formula & space group & case & functional & result \\
\hline
CoSi₂ (cobalt silicide) & I4/mcm & P = 3 GPa & HSE06 & lowest optical phonon frequency at Γ (imaginary shown as negative) 202.6 cm⁻¹ \\
LiMgPtP (lithium magnesium platinum phosphide) & F-43m & - & HSE06 & lowest optical phonon frequency at Γ (imaginary shown as negative) -126.7 cm⁻¹ \\
HgZnSe₂ (mercury zinc selenide) & Cm & P = 1 GPa & r2SCAN & lowest optical phonon frequency at Γ (imaginary shown as negative) 17.18 cm⁻¹ \\
RbBa₂AgBr₆ (rubidium barium silver bromide) & R3 & - & PBEsol & lowest optical phonon frequency at Γ (imaginary shown as negative) 32.61 cm⁻¹; average ε∞ 3.218; directionally averaged long-wavelength refractive index 1.794; signed birefringence (nε − nω) -0.016 \\